Mg3Nb6O11 (P-3m1) by DFT-HSE06 -> calculated maximum bandgap in the neighbourhood of the Fermi energy 1.234 eV, calculated energy separation between the highest filled and lowest empty states 1.234 eV